First-principles data

Compound; Symmetry; Functional; Remark; Mean distance between the iron site and the 6 closest atoms [Å]
H2InFeO4; Pm; PBE; not the ground state; 2.097
MgZnFe₂F₁₀; C2, monoclinic; r2SCAN; not the ground state; 1.933
FePS₃; C2/m, monoclinic; rev-vdW-DF2; not the ground state; 2.488
Na₂FeVO₄; C2/m, monoclinic; PBE; -; 2.121